DFT results

CsZnAs (P63/mmc) by GAM → heat of formation -0.2 eV atom⁻¹
CsKPdCl4 (Pmmm), ε_biax = -3% in the (001) plane by DFT-PBEsol → calculated smallest direct gap 1.586 eV
CaAu2In (P4/mmm) by DFT-HSE06 → density of electronic states g(E) within roughly 0.2 eV on either side of the Fermi level 0.322 states/eV per atom, Fermi velocity averaged over the Fermi surface 10.30 10⁵ m/s, G_VRH 23.05 GPa, Young's modulus (Voigt–Reuss–Hill average) 61.82 GPa, elastic constant C11 97.41 GPa, elastic constant C12 43.03 GPa
CaTl2Br4 (C2/m) by DFT-PBEsol → effective mass of electrons 0.51 m0
Cu2HgGeSe2Te2 (Fmm2) by DFT-HSE06 (remark: doubtful) → calculated smallest direct gap 0.312 eV
Cd2OS (Cm) by evGW0@r²SCAN → calculated E_gap 1.1 eV
La2CuGaSb (P4/mmm) by vdW-DF-cx → density of electronic states g(E) within roughly 0.2 eV on either side of the Fermi level 0.701 states/eV per atom
V3NbRu2 (P4/mmm) by SG4 → heat of formation -0.2 eV atom⁻¹
Ti2RuNiAl2 (P-6m2) by DFT-r2SCAN → density of electronic states g(E) within roughly 0.2 eV on either side of the Fermi level 0.697 states/eV per atom, direction-averaged Drude plasma frequency 3.847 eV, ab-plane unscreened plasma frequency 3.650 eV, intraband plasma energy for polarisation parallel to the c axis 4.212 eV, direction-averaged ρλ 12.06 10⁻¹⁶ Ω m², resistivity–mean free path product in the basal plane 13.33 10⁻¹⁶ Ω m²
CdCo3O4 (R3m) by PBEsol+U (remark: not the ground state) → magnetization M 1.1 μB per atom
CsKP2O4 (C2) by DFT-r2SCAN (remark: doubtful: two programs disagree under PBEsol) → heat of formation -1.8 eV atom⁻¹
MgTiTeO6 (P312) by DFT-r2SCAN → unit-cell parameter a 5.070 Å, c 4.524 Å, volumetric mass density 4.877 g/cm3, average distance from each atom to its closest neighbor 1.957 Å